Simulation summary

Q: What does r²SCAN give for Ba2Sb2O7 in Cmcm?
A: The formation energy is -2.21 eV/atom.

Task: estimate the HSE06 result for KCaClBr2 in Cmcm.
Answer: calculated minimum vertical band gap 5.852 eV

Task: estimate the HSE06 result for monoclinic CrSb$_{3}$Se$_{4}$S$_{4}$ in C2/m, no. 12.
Answer: magnetization M 0.22 μ_B/atom

Q: What does r²SCAN+SOC give for I at the Se position in hexagonal ScSe in P$\bar{6}$m2, no. 187 (1-in-18 replacement) (remark: doubtful: it includes the strain energy of another functional's geometry)?
A: The substitution energy is 1.87 eV.